Computed values

| compound | case | method | remark | nuclear quadrupole coupling constant C_Q of ¹⁷O [MHz] |
|---|---|---|---|---|
| a-InGaZnO<sub>4</sub> | O atom (bonded to 1 In, 2 Ga and 1 Zn; 3.01 Å from the defect) at an O vacancy holding two H (charge 0; as two H on metals; the missing O was bonded to 1 In and 2 Ga; nearest metals Ga at 2.0 Å, Ga at 2.0 Å, In at 2.4 Å, Zn at 2.9 Å and Zn at 3.0 Å) | HSE06 on r2SCAN geometries | such values missed their lab check; a learned potential made the glass | 3.92 |